4H-silicon carbide (#186), vanadium-on-silicon substitution, 4H polytype, charge 0, spin 1/2, on the quasi-cubic site of Si, about Cs symmetry, nucleus: Si with 4 C at 1.88 to 1.90 Å, 3.13 Å from the atom with the most spin by HSE06 hybrid DFT (remark: the isotropic part lacks core polarization) => A_iso(²⁹Si) -1.18 MHz, anisotropic ²⁹Si hyperfine constant b (A∥ = a + 2b) -0.41 MHz
diamond cubic silicon (#227), Co_i-Sn_Si complex, charge +1, spin 1, about C2v symmetry, nucleus: Si with 4 Si at 2.35 to 2.36 Å, 4.48 Å from the atom with the most spin, mean of 2 alike by DD-PBE0 on HSE06 geometries (remark: the isotropic part lacks core polarization) => A_iso(²⁹Si) -3.52 MHz, anisotropic ²⁹Si hyperfine constant b (A∥ = a + 2b) -0.66 MHz